DFT results

formula & case & method & remark & energy relative to 0.875 rutile TiO2 + 0.125 rutile SnO2 [meV per formula unit] \\
\hline
periodic (001) heterostructure of rutile-structured TiO2 and SnO2 & 7 and 1 cation planes in turn, stress-free & r2SCAN+rVV10 & not checked against measurements & 35.0 \\